formula  system  theory  remark  result
a-SiO2 (1 OH per 6 Si, Si36O75H6 supercell)  one CO molecule, diffusion bottleneck in a single cell, Si7O7 ring, centred 2.08 Å from the closest atom of the pristine glass, closest O···O contact 2.45 Å  transition-state theory on r2SCAN+rVV10  not checked against measurements; the glass is a bond-switching model; uncertain by an order of magnitude or more; a real film may be far more permeable  log10 of the permeability in mol/(m s Pa) (that cell's, dilute gas, 25 °C) -32.9; log10 of the permeability in mol/(m s Pa) (that cell's, dilute gas, 200 °C) -26.4; log10 of the permeability in mol/(m s Pa) (that cell's, dilute gas, 400 °C) -23.1
amorphous SiO2  one Ne atom, at one cell's bottleneck, in a ring of 9 Si and 9 O atoms, centred 2.22 Å from the nearest atom of the undisturbed glass, closest contact Ne to O 2.41 Å  transition-state theory on r2SCAN+rVV10  not checked against measurements; a learned potential made the glass; uncertain by an order of magnitude or more  log10 of the permeability in mol/(m s Pa) (that cell's, dilute gas, 25 °C) -19.0; log10 of the permeability in mol/(m s Pa) (that cell's, dilute gas, 200 °C) -17.0; log10 of the permeability in mol/(m s Pa) (that cell's, dilute gas, 400 °C) -16.0; log10 of the permeability in mol/(m s Pa) (that cell's, dilute gas, 900 °C) -15.0
amorphous SiOCN with 11% H (modelled as Si40O40N18C10H14)  one Kr atom  transition-state theory on r2SCAN on r2SCAN+rVV10 geometries  not checked against measurements; the glass is a bond-switching model; may hold only below about 10^4 Pa; uncertain by an order of magnitude or more; a real film may be far more permeable  log10 of the permeability in mol/(m s Pa) (dilute gas, 25 °C, median over 5 cells) -45.2
amorphous Si28B6P4O75 (BPSG, 3 B : 2 P : 14 Si)  one Cl2 molecule  transition-state theory on r2SCAN+rVV10  not checked against measurements; the glass is a bond-switching model; may hold only below about 10^5 Pa; uncertain by an order of magnitude or more; a real film may be far more permeable; in some cells a lower path may be missing  log10 of the permeability in mol/(m s Pa) (dilute gas, 25 °C, median over 5 cells) -40.9
HfO2 with an amorphous structure  one H2 molecule, bottleneck of one cell, ring = 4 Hf + 4 O, d(bottleneck center–nearest atom) = 1.61 Å in the unperturbed host, guest–host d_min = 1.82 Å for H···O  transition-state theory on r2SCAN+rVV10  not checked against measurements; a learned potential made the glass; for the intact gas, which may also react with the glass; uncertain by an order of magnitude or more; a real film may be far more permeable  log10 of the permeability in mol/(m s Pa) (that cell's, dilute gas, 25 °C) -49.3; log10 of the permeability in mol/(m s Pa) (that cell's, dilute gas, 200 °C) -36.2; log10 of the permeability in mol/(m s Pa) (that cell's, dilute gas, 400 °C) -29.6
hydrogen-free a-SiOC containing 9 at.% carbon (Si42C10O64 cell)  one Ne atom, single-cell bottleneck in a ring containing 6 silicon, 1 carbon and 5 oxygen atoms, center-to-nearest-atom distance 1.73 Å in the pristine glass, closest approach 2.27 Å between Ne and O  transition-state theory on r2SCAN+rVV10  not checked against measurements; the glass is a bond-switching model; uncertain by an order of magnitude or more; a real film may be far more permeable  log10 of the permeability in mol/(m s Pa) (that cell's, dilute gas, 25 °C) -33.1; log10 of the permeability in mol/(m s Pa) (that cell's, dilute gas, 200 °C) -26.1; log10 of the permeability in mol/(m s Pa) (that cell's, dilute gas, 400 °C) -22.5; log10 of the permeability in mol/(m s Pa) (that cell's, dilute gas, 900 °C) -18.9
PSG with a cation fraction P/(P + Si) of 1/9 (model Si32P4O74)  one HCl molecule  transition-state theory on r2SCAN+rVV10  not checked against measurements; the glass is a bond-switching model; may hold only below about 10^5 Pa; for the intact gas, which may also react with the glass; uncertain by an order of magnitude or more; a real film may be far more permeable; in some cells a lower path may be missing  log10 of the permeability in mol/(m s Pa) (dilute gas, 25 °C, median over 5 cells) -34.4
a-C:H (36 at.% H, C96H54)  one NO molecule  transition-state theory on r2SCAN+rVV10  not checked against measurements; the glass is a bond-switching model; the search can miss sites where the gas takes an electron or reacts; may hold only below about 10^5 Pa; uncertain by an order of magnitude or more; a real film may be far more permeable; in some cells a lower path may be missing, or the barrier is only a lower bound for its path, or the gas reacts beyond the saddle  log10 of the permeability in mol/(m s Pa) (dilute gas, 25 °C, median over 5 cells) -36.9
amorphous SiBCN with 8% H (modelled as Si28B24N54C8H10)  one Ar atom  transition-state theory on r2SCAN+rVV10  not checked against measurements; the glass is a bond-switching model; may hold only below about 10^5 Pa; uncertain by an order of magnitude or more; a real film may be far more permeable  log10 of the permeability in mol/(m s Pa) (dilute gas, 25 °C, median over 5 cells) -40.2
Si4O5N2 with an amorphous structure  one Xe atom  transition-state theory on PBE0-D3(BJ) on r2SCAN+rVV10 geometries  not checked against measurements; a learned potential made the glass; uncertain by an order of magnitude or more; a real film may be far more permeable  log10 of the permeability in mol/(m s Pa) (dilute gas, 25 °C, median over 5 cells) -89.8; log10 of the permeability in mol/(m s Pa) (dilute gas, 200 °C, median over 5 cells) -61.9; log10 of the permeability in mol/(m s Pa) (dilute gas, 400 °C, median over 5 cells) -47.8; log10 of the permeability in mol/(m s Pa) (dilute gas, 900 °C, median over 5 cells) -33.5
amorphous organosilica (SiCOH) with a quarter of its siloxane linkages replaced by Si-CH2-Si (represented by Si32C16O48H32)  one N2 molecule, bottleneck in one cell, ring of 12 Si + 3 C + 9 O, center 1.72 Å from the closest atom of the pristine glass, closest contact d(N–H) = 2.23 Å  transition-state theory on r2SCAN+rVV10  not checked against measurements; the glass is a bond-switching model; uncertain by an order of magnitude or more; a real film may be far more permeable  log10 of the permeability in mol/(m s Pa) (that cell's, dilute gas, 25 °C) -18.6; log10 of the permeability in mol/(m s Pa) (that cell's, dilute gas, 200 °C) -17.0; log10 of the permeability in mol/(m s Pa) (that cell's, dilute gas, 400 °C) -16.1
organosilicate glass (SiCOH) with two methyl groups to three Si (modelled as Si27C18O45H54)  one N2 molecule  transition-state theory on r2SCAN+rVV10  not checked against measurements; the glass is a bond-switching model; uncertain by an order of magnitude or more; a real film may be far more permeable; in some cells the top is approximate, as no saddle converged, or the gas only turns or shifts at the saddle, or what the saddle joins is unconfirmed, or one of the path's saddles is unconfirmed, so the barrier may be too low  log10 of the permeability in mol/(m s Pa) (dilute gas, 25 °C, median over 5 cells) -17.6; log10 of the permeability in mol/(m s Pa) (dilute gas, 200 °C, median over 5 cells) -16.4; log10 of the permeability in mol/(m s Pa) (dilute gas, 400 °C, median over 5 cells) -15.7
hydrogenated amorphous silicon carbonitride (SiCN:H) with 39% H (modelled as Si36N22C28H54)  one Xe atom, at one cell's bottleneck, centred 0.98 Å from the nearest atom of the undisturbed glass, closest contact Xe to H 2.59 Å  transition-state theory on r2SCAN+rVV10  not checked against measurements; the glass is a bond-switching model; uncertain by an order of magnitude or more; a real film may be far more permeable  log10 of the permeability in mol/(m s Pa) (that cell's, dilute gas, 25 °C) -38.9; log10 of the permeability in mol/(m s Pa) (that cell's, dilute gas, 200 °C) -29.9; log10 of the permeability in mol/(m s Pa) (that cell's, dilute gas, 400 °C) -25.3
amorphous TiO2  one Ar atom  transition-state theory on r2SCAN on r2SCAN+rVV10 geometries  not checked against measurements; a learned potential made the glass; uncertain by an order of magnitude or more; a real film may be far more permeable; in some cells the gas only turns or shifts at the saddle, or the barrier is only a lower bound for its path, or a lower path may be missing, or what the saddle joins is unconfirmed, or the top is approximate, as no saddle converged  log10 of the permeability in mol/(m s Pa) (dilute gas, 25 °C, median over 5 cells) -87.9; log10 of the permeability in mol/(m s Pa) (dilute gas, 200 °C, median over 5 cells) -60.6; log10 of the permeability in mol/(m s Pa) (dilute gas, 400 °C, median over 5 cells) -46.8
fluorosilicate glass (SiOF) with 7 atomic percent fluorine (model composition Si36F8O68)  one Ne atom, bottleneck of one cell, d(center–nearest atom) = 2.44 Å in the unperturbed host, guest–host d_min = 2.61 Å for Ne···F  transition-state theory on r2SCAN+rVV10  not checked against measurements; the glass is a bond-switching model; the top is approximate, as no saddle converged; uncertain by an order of magnitude or more; a real film may be far more permeable  log10 of the permeability in mol/(m s Pa) (that cell's, dilute gas, 25 °C) -12.9; log10 of the permeability in mol/(m s Pa) (that cell's, dilute gas, 200 °C) -13.0; log10 of the permeability in mol/(m s Pa) (that cell's, dilute gas, 400 °C) -13.0; log10 of the permeability in mol/(m s Pa) (that cell's, dilute gas, 900 °C) -13.0
low-k organosilicate glass (SiCOH) with a 1:1 CH3:Si ratio (Si22C22O33H66 supercell)  one He atom  transition-state theory on r2SCAN on r2SCAN+rVV10 geometries  not checked against measurements; the glass is a bond-switching model; uncertain by an order of magnitude or more; a real film may be far more permeable; in some cells the top is approximate, as no saddle converged  log10 of the permeability in mol/(m s Pa) (dilute gas, 25 °C, median over 5 cells) -17.2; log10 of the permeability in mol/(m s Pa) (dilute gas, 200 °C, median over 5 cells) -15.6; log10 of the permeability in mol/(m s Pa) (dilute gas, 400 °C, median over 5 cells) -14.8
Si3N4 with an amorphous structure  one Kr atom, bottleneck site of one supercell, within a ring formed by 5 Si and 5 N atoms, centred 1.68 Å from the closest atom of the undistorted network, shortest contact Kr···Si = 2.39 Å  transition-state theory on r2SCAN+rVV10  not checked against measurements; a learned potential made the glass; bonds of the glass change; a lower path may be missing; uncertain by an order of magnitude or more; a real film may be far more permeable  log10 of the permeability in mol/(m s Pa) (that cell's, dilute gas, 25 °C) -164.6; log10 of the permeability in mol/(m s Pa) (that cell's, dilute gas, 200 °C) -109.1; log10 of the permeability in mol/(m s Pa) (that cell's, dilute gas, 400 °C) -81.0; log10 of the permeability in mol/(m s Pa) (that cell's, dilute gas, 900 °C) -52.6
Si30C10O55H30 model of organosilicate glass (SiCOH) with a methyl-to-silicon ratio of 1:3  one HF molecule  transition-state theory on r2SCAN+rVV10  not checked against measurements; the glass is a bond-switching model; may hold only below about 10^3 Pa; uncertain by an order of magnitude or more; a real film may be far more permeable; in some cells a lower path may be missing, or the gas only turns or shifts at the saddle  log10 of the permeability in mol/(m s Pa) (dilute gas, 25 °C, median over 5 cells) -10.5
ZrSiO4 with an amorphous structure  one He atom, single-cell bottleneck in a ring containing 2 zirconium, 3 silicon and 5 oxygen atoms, center-to-nearest-atom distance 1.96 Å in the pristine glass, closest approach 2.18 Å between He and O  transition-state theory on r2SCAN+rVV10  this method missed its lab check on average over such films; a learned potential made the glass; uncertain by an order of magnitude or more; a real film may be far more permeable  log10 of the permeability in mol/(m s Pa) (that cell's, dilute gas, 25 °C) -25.4; log10 of the permeability in mol/(m s Pa) (that cell's, dilute gas, 200 °C) -20.9; log10 of the permeability in mol/(m s Pa) (that cell's, dilute gas, 400 °C) -18.6; log10 of the permeability in mol/(m s Pa) (that cell's, dilute gas, 900 °C) -16.2
HfSiO4 with an amorphous structure  one He atom  transition-state theory on rev-vdW-DF2 on r2SCAN+rVV10 geometries  not checked against measurements; a learned potential made the glass; uncertain by an order of magnitude or more; a real film may be far more permeable  log10 of the permeability in mol/(m s Pa) (dilute gas, 25 °C, median over 5 cells) -22.6; log10 of the permeability in mol/(m s Pa) (dilute gas, 200 °C, median over 5 cells) -19.2; log10 of the permeability in mol/(m s Pa) (dilute gas, 400 °C, median over 5 cells) -17.4; log10 of the permeability in mol/(m s Pa) (dilute gas, 900 °C, median over 5 cells) -15.6
a-SiN:H ([H] = 20 at.%, cell composition Si44N62H26)  one CO molecule  transition-state theory on r2SCAN+rVV10  not checked against measurements; the glass is a bond-switching model; for the intact gas, which may also react with the glass; uncertain by an order of magnitude or more; a real film may be far more permeable; in some cells what the saddle joins is unconfirmed, or the gas reacts beyond the saddle  log10 of the permeability in mol/(m s Pa) (dilute gas, 25 °C, median over 5 cells) -60.7; log10 of the permeability in mol/(m s Pa) (dilute gas, 200 °C, median over 5 cells) -44.2; log10 of the permeability in mol/(m s Pa) (dilute gas, 400 °C, median over 5 cells) -35.7